First-principles data

With r2SCAN+rVV10 with HSE06 band edges, we obtain for Pt(111) on LaGaO3(120) (orthorhombic perovskite structure) a barrier height ΦBn of 2.91 eV.
With r2SCAN+rVV10 with HSE06 band edges, we obtain for Re (0001)/YF3 (001) a barrier height ΦBn of 4.03 eV.
With r2SCAN with HSE06 band edges, we obtain for Zr5Pb3 on 3C-SiC(110) (remark: this method failed its lab check) a barrier height ΦBn of 0.60 eV and a barrier height ΦBp of 1.62 eV.
With r2SCAN with HSE06 band edges, we obtain for TaSi2 on Si(001), with segregated F (remark: this method failed its lab check) a barrier height ΦBn of 0.51 eV and a barrier height ΦBp of 0.60 eV.
With r2SCAN+rVV10 with HSE06 band edges, we obtain for cubic SrZrO3 (100) with a Ni3Sn4 (001) overlayer (remark: this method failed a lab check: a barrier's change between two metals on one substrate) a barrier height ΦBn of 1.56 eV and a barrier height ΦBp of 3.29 eV.
Calculations on α-FeSi2 on Si(001) with r2SCAN with HSE06 band edges (remark: this method failed its lab check) yield a barrier height ΦBn of 0.70 eV and a barrier height ΦBp of 0.42 eV. When FeSi2 on Si is measured, the Schottky barrier for electrons is 0.68 eV (n-type Si).
With r2SCAN with hybrid band edges, we obtain for an a-Nb2Ti2O9/GaN stack (remark: a learned potential made the glass; this method failed a lab check: barrier for electrons) a conduction band offset (CBO, Nb2Ti2O9 relative to GaN) of 0.596 eV.
With r2SCAN with hybrid band edges, we obtain for an a-Si0.6La0.4O1.8/Ge stack (remark: a learned potential made the glass; this method failed its lab check) a conduction band offset (CBO, Si0.6La0.4O1.8 relative to Ge) of 3.525 eV and a valence band offset (VBO, hole barrier) of 3.211 eV.
Calculations on single-layer SnO contacted by AuIn2 (111) with r2SCAN+rVV10 with HSE06 band edges (remark: this method failed a lab check: a barrier's change between two contacts, against spectra) yield a barrier height ΦBn of 1.666 eV and a barrier height ΦBp of 2.323 eV.
Calculations on Ti3SiC2 deposited on c-BN (001) with r2SCAN with HSE06 band edges (remark: this method failed its lab check) yield a barrier height ΦBn of 2.02 eV and a barrier height ΦBp of 3.76 eV.
Calculations on Ga impurity on the Ge site at the Al(001)/Ge(001) interface (1.55×10¹⁴ per cm²) with DFT-r2SCAN (remark: an idealized interface; this method failed its lab check) yield a barrier height for electrons (ΦB,n) of 0.25 eV and a p-type Schottky barrier height of 0.10 eV.
Calculations on monolayer SnSe2 on Zr(10-10) with r2SCAN+rVV10 with HSE06 band edges (remark: the sheet didn't stay whole; this method failed a lab check: a barrier's change between two contacts, against spectra) yield a barrier height ΦBn of 0.186 eV and a barrier height ΦBp of 1.249 eV.
With r2SCAN+rVV10 with HSE06 band edges, we obtain for P-6m2 ZrTe(11-20) on Fm-3m BaF2(111) (remark: this method failed a lab check: a barrier's change between two metals on one substrate) a barrier height ΦBn of 1.97 eV and a barrier height ΦBp of 6.87 eV.
With r2SCAN with HSE06 band edges, we obtain for RuAl on β-Ga2O3(010) (remark: this method failed its lab check) a barrier height ΦBn of 0.14 eV and a barrier height ΦBp of 4.05 eV.
With r2SCAN+rVV10 with HSE06 band edges, we obtain for single-layer α-In2Se3 (tetrahedral In down) contacted by TaN (110) (remark: the sheet didn't stay whole; this method failed a lab check: a barrier's change between two contacts, against spectra) a barrier height ΦBn of 0.527 eV and a barrier height ΦBp of 1.011 eV.
Calculations on PdIn deposited on diamond (110) with r2SCAN with HSE06 band edges (remark: this method failed its lab check) yield a barrier height ΦBn of 4.00 eV and a barrier height ΦBp of 1.29 eV.
Calculations on Ti5Si3 deposited on Si (111), with Ca segregated at the interface with r2SCAN with HSE06 band edges (remark: this method failed its lab check) yield a barrier height ΦBn of 0.31 eV and a barrier height ΦBp of 0.81 eV.
Calculations on SnF4 (001) with a SiTe2 (01-11) overlayer with r2SCAN+rVV10 with HSE06 band edges (remark: this method failed a lab check: a barrier's change between two metals on one substrate) yield a barrier height ΦBn of 0.08 eV and a barrier height ΦBp of 5.46 eV.
Calculations on Tl on 3C-SiC(001) with r2SCAN with HSE06 band edges (remark: this method failed its lab check) yield a barrier height ΦBn of 0.60 eV and a barrier height ΦBp of 1.62 eV.
With r2SCAN+rVV10 with HSE06 band edges, we obtain for I4/mmm TiAl3(001) on Fm-3m NaBr(100) (remark: this method failed a lab check: a barrier's change between two metals on one substrate) a barrier height ΦBn of 1.87 eV and a barrier height ΦBp of 3.47 eV.
Calculations on Mg2Sn (111) with a Hf (0001) overlayer with r2SCAN+rVV10 with HSE06 band edges (remark: this method failed a lab check: a barrier's change between two metals on one substrate) yield a barrier height ΦBn of -0.16 eV and a barrier height ΦBp of 0.20 eV.
Calculations on AuSn deposited on ZnO (10-10) with r2SCAN with HSE06 band edges (remark: this method failed its lab check) yield a barrier height ΦBn of -0.11 eV and a barrier height ΦBp of 2.61 eV.
Calculations on Ni2In deposited on In2AsP (001) with r2SCAN with HSE06 band edges (remark: this method failed its lab check) yield a barrier height ΦBn of -0.02 eV and a barrier height ΦBp of 0.77 eV.
With r2SCAN+rVV10 with HSE06 band edges, we obtain for Ba3GeO (010) with a TiH2 (101) overlayer (remark: this method failed a lab check: a barrier's change between two metals on one substrate) a barrier height ΦBn of 0.56 eV and a barrier height ΦBp of 0.02 eV.
Calculations on Cu(001) on KCl(110) (rock salt structure) with r2SCAN+rVV10 with HSE06 band edges yield a barrier height ΦBn of 2.41 eV.
With r2SCAN+rVV10 with HSE06 band edges, we obtain for CuPd(110) on Ga2O3(100) (β-gallia structure) a barrier height ΦBn of 0.81 eV.
Calculations on Mo (110)/zinc blende-structured BN (110) with r2SCAN+rVV10 with HSE06 band edges yield a barrier height ΦBn of 3.06 eV.
Calculations on Sr2PdO3 (001) with a Ta2Se3 (10-1) overlayer with r2SCAN+rVV10 with HSE06 band edges (remark: this method failed a lab check: a barrier's change between two metals on one substrate) yield a barrier height ΦBn of 1.12 eV and a barrier height ΦBp of 0.91 eV.
With r2SCAN+rVV10 with HSE06 band edges, we obtain for BaS3 (001) with a cubic TaN (100) overlayer (remark: this method failed a lab check: a barrier's change between two metals on one substrate) a barrier height ΦBn of 1.11 eV and a barrier height ΦBp of 1.34 eV.
With r2SCAN+rVV10 with HSE06 band edges, we obtain for RbLaSe2 (10-14) with an ErAs (100) overlayer (remark: this method failed a lab check: a barrier's change between two metals on one substrate; 4f levels left out) a barrier height ΦBn of 1.16 eV and a barrier height ΦBp of 1.71 eV.
With r2SCAN with HSE06 band edges, we obtain for Y2In on 6H-SiC(0001) (remark: this method failed its lab check) a barrier height ΦBn of 0.17 eV and a barrier height ΦBp of 2.74 eV.
With r2SCAN with HSE06 band edges, we obtain for Mo2S3 deposited on AlGaN2 (10-10) (remark: this method failed its lab check) a barrier height ΦBn of 2.58 eV and a barrier height ΦBp of 1.60 eV.